Calculated properties

NbAlC [P4/nmm], neutral C vacancy, 48-atom cell | r2SCAN+D3(BJ)-ATM | average DOS within approximately ±0.4 eV of the Fermi level: 0.436 states/eV per atom
ZrCoZn4 [Pmma, no. 51] | DFT (PBEsol) | average DOS within approximately ±0.4 eV of the Fermi level: 0.507 states/eV per atom
SnNi2Se3 [P-3m1, no. 164] | DFT (PBEsol) | average DOS within approximately ±0.4 eV of the Fermi level: 0.534 states/eV per atom
ZrV4Mo [F-43m], Ta substituting for V, 1 in 16 | HISS | average DOS within approximately ±0.4 eV of the Fermi level: 0.812 states/eV per atom
Na3Ba3AsSb2 [P-62m, no. 189], neutral Sb vacancy (VSb), 27-atom simulation cell | PBEsol+D3(BJ) | computed max. energy gap near EF: 0.387 eV | computed highest occupied to lowest unoccupied eigenvalue gap: 0.000 eV
PdAg2 [Pnma], (001) surface, 9.1 Å film | DFT (r2SCAN) | nearest-neighbor distance averaged over all atoms: 2.752 Å | film thickness t from the outermost nuclear positions: 7.122 Å | shortest interatomic distance d_min: 2.708 Å
UIrSi [Pnma, no. 62] | DFT (PBEsol) | lattice parameter a: 6.606 Å | b lattice parameter: 4.226 Å | lattice constant c: 7.446 Å
Pb4CdS5 (110) surface [I4, no. 79], 12.9 Å thick film | hybrid DFT (HSE06) | surface energy σ: 0.19 J m⁻²
TaNb2P3 [Cm, no. 8], neutral Nb-on-Ta antisite (NbTa) (site 2 of 2), 48-atom simulation cell | hybrid DFT (HSE06) | computed highest occupied to lowest unoccupied eigenvalue gap: 0.000 eV
Sb6S4Se2Te3 [Cm, no. 8], sheet, 2 monolayers | DFT (LDA) (remark: doubtful) | electron affinity χ: 4.72 eV
Co8NiB2Si4 [I-42m, no. 121], neutral Co-on-B antisite (CoB), 30-atom host supercell, chemical potentials taken from the elemental phases | hybrid DFT (HSE06) (remark: doubtful: it includes the strain energy of another functional's geometry) | defect formation enthalpy ΔHf: -3.97 eV
SnGe2Se2Te (110) surface [Cmc2_1, no. 36], 11.4 Å thick film | PET-MAD-S 1.6 (machine-learned potential) | surface energy σ: 0.08 J m⁻²
ZrTa3Ga2 (110) surface [Fmm2, no. 42], 8.9 Å thick film | PET-OMAD-S (machine-learned potential) | surface energy σ: 2.18 J m⁻²
SrPdBi2O6 [R3, no. 146], Ag substituting for Pd (AgPd), 1/4 substitution | DFT (r2SCAN) | computed max. energy gap near EF: 0.442 eV
CaMg2Pd9 [P4/mmm], In substituting for Mg, 1 in 4 | DFT (r2SCAN) | energy of substitution: 0.04 eV
lacunar spinel V4GaSe8 [F-43m] | r2SCAN+D3(BJ) | average DOS within approximately ±0.4 eV of the Fermi level: 0.401 states/eV per atom | spin polarization around the Fermi energy: 19.99 % | largest local spin magnetic moment μ_spin: 1.359 μB